Simulation summary

According to rev-vdW-DF2 with spin-orbit coupling, 1L-MoSe$_{2}$ on 1L-WSe$_{2}$ (R-type, AbA CaC) (notation starts at the bottom, capitals mark anions, common in-plane lattice imposed, charge added by symmetric dual gating, carriers thermalized at 300 K, structure kept fixed) (remark: not checked against measurements) has an electronic free energy relative to AbA BcB stacking at an electron density of 3×10¹³ cm⁻² of 0.97 meV per unit cell.